{"formula": "MoO2", "sg": "Fm-3m", "xc": "DFT (LDA)", "remark": "doubtful: it includes the strain energy of another functional's geometry", "energy relative to the Fd-3m phase [meV atom⁻¹]": -110.7}
{"formula": "SnS2", "sg": "P63/mmc", "xc": "LDA (VWN)", "remark": "doubtful: it includes the strain energy of another functional's geometry", "energy relative to the Fd-3m phase [meV atom⁻¹]": 267.4}
{"formula": "inverse spinel magnesium gallate", "sg": "Imma", "xc": "GFN1-xTB (tight binding)", "energy relative to the Fd-3m phase [meV atom⁻¹]": -118.8}
{"formula": "hexagonal germanium oxide", "xc": "DFT-r2SCAN", "energy relative to the Fd-3m phase [meV atom⁻¹]": -151.3}